First-principles data

At the ωB97X-D3(BJ) level, gaseous TeO2Br⁻ (singlet, anion of: bromodioxotellurium) shows a zero-point energy of 0.160 eV.
At the ωB97X-D3(BJ) level, gaseous MgCp(NCO)⁺ (doublet, cation of: (cyclopentadienyl)(isocyanato)magnesium) shows a zero-point energy of 2.580 eV.
According to ωB97X-D3(BJ), gaseous La(OH)3⁺ (doublet, cation of: trihydroxolanthanum) has a zero-point energy of 0.987 eV and a highest harmonic wavenumber of 3931 cm-1.
At the ωB97X-D3(BJ) level, gaseous OsO2⁻ (doublet, anion of: osmium dioxide) shows a zero-point energy of 0.132 eV.